Calculated properties

Calculations on Ag2HfCl6 in P-31m with r2SCAN+rVV10 shifted to the HSE06 gap yield a RI at 589 nm (polarization ⊥ c) of 1.96 and a n_c(589 nm) of 1.90.
With r2SCAN, we obtain for CaLaPd2P2 in P-3m1 an electron occupation of the 5d subshell per lanthanum atom of 2.0, an electron occupation of the 4f subshell per lanthanum atom of 0.2, a band center ε_4f − E_F of occupied La states of -1.86 eV, an electron occupation of the 4d subshell per palladium atom of 9.3, a band center ε_4d − E_F of occupied Pd states of -3.29 eV and an electron occupation of the 3p subshell per phosphorus atom of 4.1.
With r2SCAN+rVV10, we obtain for C6H5AgN2O2S in P212121 a mean Bader effective charge Q_B of Ag of 0.67 e, a mean Bader effective charge Q_B of C of 0.62 e, a mean Bader effective charge Q_B of O of -1.25 e, a mean Bader effective charge Q_B of N of -1.28 e, a mean Bader effective charge Q_B of H of 0.10 e and a mean Bader effective charge Q_B of S of 0.17 e.
With r2SCAN+rVV10, we obtain for Rb2CeSe3 in C2/m an atomic volume of 33.5 Å^3/atom.
With r2SCAN+U, we obtain for La2CuPtO6 in C2/m a magnitude of C_Q(Cu) of 97.4 MHz and a highest pure quadrupole resonance frequency of copper of 48.7 MHz.
Calculations on YMg7 in P-6m2 with r2SCAN yield an imaginary part of the dielectric constant due to interband transitions at 3 eV of 7.4 and an imaginary part of the dielectric constant due to interband transitions at 5 eV of 1.7.
With r2SCAN+U, we obtain for CoHfF6 in R-3m a total magnetic moment per atom of 0.00 μB/atom.
With r2SCAN+U+rVV10, we obtain for CsWCl6 in R-3 a m_e* of 15.00 m_e.
With r2SCAN+U, we obtain for Cs2NpO2F4 in C2/m an average volume of cesium atoms by Bader partitioning of 34.2 Å^3, an average volume of neptunium atoms by Bader partitioning of 14.4 Å^3, an average volume of oxygen atoms by Bader partitioning of 17.2 Å^3 and an average volume of fluorine atoms by Bader partitioning of 16.4 Å^3.
With r2SCAN, we obtain for FeNi2Cu in Pmmm a wavelength of the dip in reflectivity of 610 nm and a reflectance at the dip of 61 %.
With r2SCAN, we obtain for LaThNi2 in P2_1/m a hyperbolic spectral bandwidth Δ(ħω) of 0.00 eV and an average interband dielectric loss factor ε″ over the 800–2500 nm band of 40.
Calculations on BaFe(SeO4)2 in P-1 with r2SCAN+U yield an E_f of -1.51 eV atom⁻¹.
With r2SCAN+U+rVV10, we obtain for ZnNi2O3(O2) in Pmmn a Zn 3d partial density of states at the Fermi level per eV per Zn atom of 0.015, a Ni 3d partial density of states at the Fermi level per eV per Ni atom of 0.19 and an O 2p partial density of states at the Fermi level per eV per O atom of 0.14.
Calculations on ScHf4Ru5 in P4/mmm with r2SCAN yield an atomic volume of 16.8 Å^3/atom.
With r2SCAN+rVV10, we obtain for Rb2BaZn2Se4 in C2/m an E_f of -1.37 eV atom⁻¹.
Calculations on Sc6IrGa3 in P2_1/m with r2SCAN yield an electron occupation of the 4p subshell per gallium atom of 2.6 and a band center ε_4p − E_F of occupied Ga states of -2.33 eV.